DFT results

compound  symmetry  system  theory  remark  result
orthorhombic C₂N₃Nb₄V  Amm2  -  r2SCAN+SOC  -  electronic density of states near the Fermi level (within about 0.4 eV) 0.492 states/eV per atom
cubic Ni₂SnZr(110) slab  Fm3̄m  film thickness 11.0 Å  BEEF-vdW  -  work function 4.29 eV
Pb4S3Se  Pmmn  (100) surface, 4.2 Å film  WC  -  EA 2.93 eV
tetragonal Al₄Co₂Cu(101) slab  I4/mmm  film thickness 11.0 Å  DFT (r2SCAN)  -  net magnetic moment μ 0.35 μB/atom
rhombohedral As₆Mn₄S₃  R3m  P substituting for As (site 2 of 4), 1/12 substitution  DFT (PBEsol)  doubtful: the average over energy may be far from the value at the Fermi level itself, and can even change the other way  electronic density of states near the Fermi level (within about 0.4 eV) 0.273 states/eV per atom
SrLa2ZrO6  R3  neutral La vacancy (site 1 of 2), 70-atom cell  DFT (PBEsol)  -  total magnetization of the cell 3 μB; maximum site-projected spin moment 0.487 μB
Pu2Pt  Pnma  -  MACE-MPA-0 (machine-learned potential)  -  ΔE_f -0.65 eV per atom
cubic Ir₂Si(111) slab  Fm3̄m  film thickness 12.9 Å  hybrid DFT (HSE06)  -  calculated E_g 0.00 eV